Computed values

crystal	space group	case	theory	volume [Å³ per atom]
Al$_2$Cs$_2$As$_2$S	#12	under an applied pressure of 6 GPa	r²SCAN	26
MgZnS2	R3m	-4.5% biaxial strain in the (0001) plane	AM05	20